r²SCAN run on MgO (Fm-3m), interstitial O, charge 0, D3d symmetry finished: d(O–O) at the defect = 1.423 Å, total spin magnetic moment = 0 Bohr magnetons
r2SCAN+rVV10 run on clean c-TaN(100) with a distorted structure, O atom (bonded to O, and to Ta of the surface; one of 2 alike) of intact adsorbed O3, surface coverage 0.65 nm⁻² (remark: the thin slab distorts; the surface is metastable, as it has a lower form; at best metastable, as a reacted form is lower) finished: bond length d(O-O) = 1.45 Å, O(adsorbate)-Ta(surface) bond distance = 1.94 Å, vertical offset Δz from the highest non-H atom of the pre-adsorption surface = 1.5 Å
r2SCAN+rVV10 run on α-cristobalite SiO2(101) with 4.9 single silanols per nm², O atom (in C9H17N2O3Ti; bonded to O and C; accepting an H bond from O) of the adsorbed product of the step O-Ti(C5H5)(NMe2)2* + O3 → O-Ti(NMe2)2(C5H5O3)* (earlier: TiCp(NMe2)3 binds at O-H and loses NMe2 as HNMe2), coverage 0.61 per nm² (remark: the product may have lower forms) finished: bond length d(O-O) = 1.44 Å, oxygen–carbon bond length = 1.45 Å, H···acceptor distance of the hydrogen bond accepted from O = 1.82 Å, vertical offset Δz from the highest non-H atom of the pre-adsorption surface = 2.0 Å
PBEsol at r2SCAN's lattice run on fluorite calcium fluoride, O_F-O_F associate, +2 charge state, slightly distorted from C2v to Cs finished: d(O–O) at the defect = 1.234 Å